First-principles data

According to DD-PBE0 on HSE06 geometries, a V_O-C_O pair in polar orthorhombic HfO2 (space group Pca2_1) (charge +3, spin 1/2, on the O site with 3 Hf at a mean 2.10 Å and the O site with 4 Hf at a mean 2.18 Å, about C1 symmetry, nucleus: Hf with 6 O at 2.03 to 2.22 Å and 1 C at 2.32 Å, 2.32 Å from the atom with the most spin) (remark: the electron may be partly the host's own; the isotropic part lacks core polarization) has an isotropic component of the ¹⁷⁷Hf hyperfine tensor of -11.7 MHz and a dipolar ¹⁷⁷Hf hyperfine coupling constant T (A∥ = a_iso + 2T) of 2.23 MHz.
At the r2SCAN on HSE06 geometries level, a Ta_Hf-La_Zr pair in ordered Hf0.5Zr0.5O2 (space group Pc) (polar orthorhombic phase, Hf and Zr in alternate (001) planes, charge +1, spin 1/2, about C1 symmetry, nucleus: Hf with 7 O at 2.02 to 2.28 Å, 4.02 Å from the atom with the most spin) (remark: a lower, rearranged state exists; the isotropic part lacks core polarization) shows an isotropic component of the ¹⁷⁷Hf hyperfine tensor of 11.9 MHz and a dipolar ¹⁷⁷Hf hyperfine coupling constant T (A∥ = a_iso + 2T) of 5.14 MHz.